Calculations on a surface Mo atom (bonded to 10 Mo, and to C and Si of the adsorbate; 0.1 Å above the adsorbate-free surface's top heavy atom) beside reacted SiMe3(NMe2) (split into C4H12NSi (on Mo) and CH3 (on Mo)) on clean Mo(110) surface (0.89 nm⁻² coverage) with PBEsol ΔSCF on r2SCAN+rVV10 geometries (remark: its lab check passed, but had no case like this; other products may be lower) yield a core-level Mo 3d5/2 binding energy (from the Fermi level, calibrated to one measured line) of 227.78 eV and a core-level Mo 3d5/2 binding-energy shift (relative to the substrate's own line) of -0.11 eV.